Ga2InP3 (Pm), selenium replacing phosphorus (Se_P) (site 6 of 6), 1 in 12 / GGA-PBEsol / calculated widest gap near the Fermi level: 0.867 eV / calculated gap between filled and empty levels: 0.000 eV
lithium zinc orthogermanate (Pmn21), (010) surface, 11.0 Å film / r²SCAN+rVV10 / surface energy: 0.69 J/m2
In4TlI5 (Immm) / HSE / calculated band gap: 1.97 eV
Al2ScSi2 (P-3m1), (0001) surface, 6.2 Å film / GGA-PBEsol / surface energy: 1.10 J/m2